{"formula": "AgAlSe₂", "sg": "P4₂/m", "case": "n-type conduction", "xc": "r²SCAN+SOC", "Seebeck coefficient at 300 K and a carrier concentration of 1e+18 cm⁻³ [μV K⁻¹]": -447, "Seebeck coefficient at 300 K and a carrier concentration of 1e+19 cm⁻³ [μV K⁻¹]": -252, "Seebeck coefficient at 300 K and a carrier concentration of 1e+20 cm⁻³ [μV K⁻¹]": -86, "Seebeck coefficient at 300 K and a carrier concentration of 1e+21 cm⁻³ [μV K⁻¹]": -51}